Computed values

reaction Co(CH3C(O)CHC(CH2)O)(acac)* → Co(acac)* + CH3C(O)CHC(CH2)O* on Al/Co-terminated CoAl(110), acac: acetylacetonate by r2SCAN+rVV10//rev-vdW-DF2 (remark: this method puts whole depositions too far uphill; the program warned about an electronic state; the energy of spin polarization is rev-vdW-DF2's; the slab's lower magnetic state isn't used) -> reaction energy (each species adsorbed separately) -0.10 eV
amorphous InGaZnO4 of low density (5.24 g/cm³), 24 Zn atoms, defect-free, quenched sample 7 by r²SCAN (remark: not checked against measurements; a learned potential made the glass) -> mean initial-state Zn 1s binding-energy shift (of the 23 bonded to 4 O, relative to the mean of all) 0.01 eV
polar orthorhombic (space group No. 29, Pca2_1) ZrO₂ containing Ta on 12.5% of cation sites and compensating cation-site vacancies on 3.12% of cation sites, stress-free, one quasi-random Zr27Ta4O64 cell, single domain, axis 1 the long one and 3 along the polarization as counted from fluorite by r²SCAN (remark: not checked against measurements) -> elastic constant C11 321 GPa, elastic constant C22 362 GPa, elastic constant C33 352 GPa, elastic constant C23 115 GPa, elastic constant C13 91 GPa, elastic constant C12 121 GPa
Ru(CO)₅ adsorbate on RuAl(100), Al-terminated by optB88-vdW//rev-vdW-DF2 (remark: the same calculation in rev-vdW-DF2 missed its lab check on binding energies) -> harmonic free energy of adsorption at 10 Pa (200 °C) -0.63 eV, harmonic free energy of adsorption at 10 Pa (300 °C) -0.31 eV, harmonic free energy of adsorption at 10 Pa (400 °C) 0.01 eV
gaseous Co(acac)2⁺, quintet, cation of: bis(acetylacetonato)cobalt by ωB97M-V//ωB97X-D3(BJ) -> electronic energy of the singlet relative to the quintet 0.40 eV
bare W(110) surface, HfCl4 adsorbed on a full inhibitor layer of 1,3-dimethylimidazol-2-ylidene (bound by IMe → C5H7N2* + ½ H2; 3.4 per nm²), less one molecule per cell,, 1.48 nm² cell, gas at 10 Pa by transition-state theory on rev-vdW-DF2//r2SCAN+rVV10 (remark: not checked against measurements; a better pose may have been missed; with estimated vibrations) -> log10 of the equilibrium fractional coverage by the intact molecule, ignoring reactions (250 °C) -7.9
amorphous In-Ga-Zn-O (In:Ga:Zn = 1:2:1), In atom (bonded to 6 O at 2.07 to 2.33 Å), defect-free, quenched sample 1 by r2SCAN with semicore states (remark: such values missed their lab check, which had only other elements; a learned potential made the glass; the sign means little, as η is near 1) -> quadrupole coupling C_Q of ¹¹⁵In 177 MHz
wurtzite GaN alloyed with B at 8.33% of the cation sites, (0001) film at 0% biaxial strain, one quasi-random Ga44B4N48 cell, lowest unconstrained path found for polarization reversal in 48 formula units by LDA (remark: not checked against measurements) -> switching barrier 119.2 meV per formula unit
bixbyite In2O3 in Ia-3, F on O's site next to interstitial F, charge +1, spin 1/2, about C1 symmetry, nucleus: F with 3 In at 2.12 to 2.28 Å and 1 F at 2.41 Å, part of the defect, 4.31 Å from the atom with the most spin by DD-PBE0 on HSE06 geometries -> isotropic ¹⁹F hyperfine coupling a -1.98 MHz, axial ¹⁹F hyperfine coupling b (A∥ = a + 2b) 1.27 MHz, net spin on the atom (in its Voronoi cell) 0.000 electrons
diamond cubic Si in Fd-3m, Pt on Si's site, charge +1, 1 unpaired electron, no free-carrier scattering, 1e20 defects/cm³, 300 K, relaxation-time approximation by HSE06 (partly with r2SCAN force constants) + T-matrix and Boltzmann transport (remark: the same calculation in r2SCAN missed its lab check on dopants that give free carriers; leaves out scattering by the defect's spin or reorientation; rough, as its electronic state depends on the k-points) -> phonon frequency (below which 50% of the heat is carried) 4.2 THz, phonon mean free path (below which 50% of the heat is carried) 50 nm
the sublimation Zr2(C8H14NO2)2(OiPr)6(s) → Zr2(C8H14NO2)2(OiPr)6(g) (C8H14NO2 has SMILES COCCN=C(C)C=C(C)[O-]), molecular crystal, space group P-1, 1 formula unit per primitive cell by PBE0-D4//rev-vdW-DF2 (remark: the same calculation in rev-vdW-DF2 missed its lab check on differences between like compounds) -> static sublimation energy (no vibrations) 154.8 kJ/mol, sublimation enthalpy at 298 K (estimated as the static energy minus 2RT) 149.8 kJ/mol, D4 dispersion part of the static sublimation energy 197.5 kJ/mol
gaseous WCl5(AsH3) by ωB97M-V//PBE0-D3(BJ) -> ground-state spin multiplicity 2